* OH-terminated monoclinic HfO2(-111) (2.3 terminal and 2.3 bridging OH nm⁻²), reaction HfCp(NMe2)3 → Hf(C5H5)(NMe2)2* + NMe2* (HfCp(NMe2)3 = (cyclopentadienyl)tris(dimethylamido)hafnium), 1.31 nm² cell: ωB97M-V//r²SCAN+rVV10 (remark: not checked against measurements) reaction energy to the adsorbed products relative to the separated reactants (annealed surface) -2.46 eV